orthorhombic SnWO5 [Pmn21], -2.4% uniaxial strain along [001]
functional: PBEsol
cell length a: 3.837 Å
unit-cell parameter b: 3.869 Å
c: 13.13 Å
density: 6.518 g/cc
nearest-neighbor distance averaged over all atoms: 1.881 Å
shortest O–neighbor distance in the first coordination shell: 1.779 Å